Formula & Space group & Functional & Result \\
\hline
K3La2AcSe6 & C2/m & r²SCAN+rVV10 & electrons per atom (filled shells, Ac 5f) 0.5; band centre from the valence band top (filled shells, Ac 5f) -1.72 eV; electrons per atom (filled shells, Se 4p) 4.9; band centre from the valence band top (filled shells, Se 4p) -0.98 eV \\
Mg$_{5}$Cu$_{6}$Al & Immm & r2SCAN & electrons per atom (filled shells, Cu 3d) 9.8; band centre from the Fermi level (filled shells, Cu 3d) -3.39 eV; electrons per atom (filled shells, Al 3p) 3.3; band centre from the Fermi level (filled shells, Al 3p) -3.57 eV \\
HfPtCuGa & F$\bar{4}$3m & r2SCAN & electrons per atom (filled shells, Ga 4s) 1.2; band centre from the Fermi level (filled shells, Ga 4s) -7.46 eV; electrons per atom (filled shells, Ga 4p) 2.6; band centre from the Fermi level (filled shells, Ga 4p) -3.73 eV \\
Na$_{5}$AlO$_{4}$ & Pbca & r2SCAN & electrons per atom (filled shells, Al 3p) 0.8; band centre from the valence band top (filled shells, Al 3p) -2.16 eV; electrons per atom (filled shells, O 2p) 5.3; band centre from the valence band top (filled shells, O 2p) -1.15 eV \\